Computed values

a-SiC:H with 42 at.% H (modeled as Si40C44H60), reaction Si-C + H2O → Si-OH + H-C of one molecule with one Si-C bond, at one 1.92 Å bond picked for a low transition state, with the attacked Si bonded to 1 H and 3 C, and the leaving C to 4 Si at angles of 82°, 110° and 130° to the bond | r2SCAN+rVV10 (remark: the glass is a bond-switching model; rough, as the saddle's unstable mode wasn't resolved) | zero-point correction to the transition-state energy (relative to the free gas and the empty glass) 0.06 eV
amorphous SiOCN with 11 at.% H (Si40O40N18C10H14 model), reaction Si-N + H2 → Si-H + H-N of one molecule with one Si-N bond, at one 1.74 Å bond picked for a low transition state, with the attacked Si bonded to 1 O, 1 N and 2 C, and the leaving N to 1 H and 2 Si at angles of 113° and 121° to the bond | r2SCAN+rVV10 (remark: the glass is a bond-switching model; the highest of 2 saddles) | zero-point correction to the transition-state energy (relative to the free gas and the empty glass) 0.12 eV